Calculated properties

PBEsol+DMFT predicts that HfPt2Ni (space group P4/mmm) has a largest lasting moment of a d shell in the paramagnet of 0.032 μB and a largest instantaneous moment of a d shell of 1.006 μB.

PBEsol+DMFT predicts that orthorhombic Ti₂AgAl₃ (010) (space group Cmmm, No. 65) (6.2 Å thick film) has a largest lasting moment of a d shell in the paramagnet of 0.562 μB, a largest instantaneous moment of a d shell of 1.770 μB and a mass enhancement of the quasiparticles of 1.439.

PBEsol+DMFT gives cubic LaCrF₆ (space group Fm3̄m, No. 225) a largest lasting moment of a d shell in the paramagnet of 2.932 μB and a largest instantaneous moment of a d shell of 3.015 μB.

PBEsol+DMFT predicts that the point defect Br_Ni (site 2 of 2) in rhombohedral BaNi₄O₈ (space group R3̄m, No. 166) (1-in-8 replacement) has a largest lasting moment of a d shell in the paramagnet of 1.799 μB and a largest instantaneous moment of a d shell of 1.857 μB.

PBEsol+DMFT predicts that the point defect V_Ga× in orthorhombic Cr₃GaC (space group Cmcm, No. 63) (supercell of 30 atoms) has a largest lasting moment of a d shell in the paramagnet of 0.758 μB and a largest instantaneous moment of a d shell of 2.162 μB.

PBEsol+DMFT predicts that tetragonal Sc₃Co₂Ga (space group P4/mmm, No. 123) has a largest lasting moment of a d shell in the paramagnet of 0.281 μB and a largest instantaneous moment of a d shell of 1.434 μB.

PBEsol+DMFT predicts that hexagonal Co₄Ni₃ (space group P6₃/m, No. 176) has a largest lasting moment of a d shell in the paramagnet of 0.885 μB and a largest instantaneous moment of a d shell of 1.643 μB.

PBEsol+DMFT gives the point defect Clᵢ× in rhombohedral NaMnCl₃ (space group R3̄, No. 148) (supercell of 30 atoms) a largest lasting moment of a d shell in the paramagnet of 4.874 μB and a largest instantaneous moment of a d shell of 4.886 μB.